Simulation summary

| Crystal | Space group | Functional | Result |
|---|---|---|---|
| As3Ga7P2Sb2 | R3m | SevenNet-0 (machine-learned potential) | elastic constant C44 18.09 GPa; Poisson's ratio (Hill average) 0.318; Vickers hardness (empirical estimate) 3.340 GPa |
| Al7Co3Cu4 | P4/mmm | MACE-MPA-0 (machine-learned potential) | elastic constant C44 91.35 GPa; Poisson's ratio (Hill average) 0.314 |
| Ag2I6Te | R-3 | PET-OMat-S+D3(BJ) (machine-learned potential) | elastic constant C44 7.06 GPa; Poisson's ratio (Hill average) 0.306 |
| Al2InNi3 | P4/mmm | PET-OMat-S (machine-learned potential) | elastic constant C44 80.07 GPa; Poisson's ratio (Hill average) 0.303; longitudinal speed of sound in a polycrystal 5.537 km/s; transverse speed of sound in a polycrystal 2.942 km/s; elastic Debye temperature 414.2 K |
| HgSnTe4Tl2 | I-42m | r²SCAN | elastic constant C44 11.83 GPa; Poisson's ratio (Hill average) 0.280; longitudinal speed of sound in a polycrystal 2.252 km/s; transverse speed of sound in a polycrystal 1.245 km/s; elastic Debye temperature 127.6 K |
| CoCu2Ni | P-6m2 | SevenNet-l3i5 (machine-learned potential) | elastic constant C44 44.80 GPa; Poisson's ratio (Hill average) 0.356 |
| Be4CdTe8Zn3 | P3m1 | SevenNet-l3i5 (machine-learned potential) | elastic constant C44 15.74 GPa; Poisson's ratio (Hill average) 0.305 |
| AsIn5P4 | I-4 | PET-OMat-S (machine-learned potential) | elastic constant C44 40.33 GPa; Poisson's ratio (Hill average) 0.270; Vickers hardness (empirical estimate) 4.576 GPa; longitudinal speed of sound in a polycrystal 4.504 km/s; transverse speed of sound in a polycrystal 2.528 km/s; elastic Debye temperature 278.9 K |